| Compound | Space group | System | Functional | Remark | Site energy (0.9 Å from the fault's middle towards the anion face, in hexagonal stacking) [eV] | Site energy (1.6 Å from the fault's middle towards the cation face, in cubic stacking) [eV] |
|---|---|---|---|---|---|---|
| hexagonal SiC | P6_3mc | lead substituting for silicon at a (0001) quadruple Shockley-type stacking fault, (4,4) in Zhdanov notation,, 4H polytype, Zhdanov numbers counted towards the Si face, charge 0, relative to its hexagonal site in the bulk | HSE06 on r2SCAN geometries (VASP) | not checked against measurements | -0.005 | 0.083 |